First-principles data

With perturbation theory (r2SCAN), we obtain for InSe2 (P21/c) an electronic permittivity, as AMSET was given it of 9.4.
With perturbation theory (r2SCAN), we obtain for trigonal Na2PtC2 (P-3m1) an electronic permittivity, as AMSET was given it of 9.5.
Calculations on trigonal BiAlTeO6 (P312) with perturbation theory (r2SCAN) yield an electronic permittivity, as AMSET was given it of 4.4.
With perturbation theory (r2SCAN), we obtain for rock-salt SrSe (Fm-3m) an electronic permittivity, as AMSET was given it of 4.7.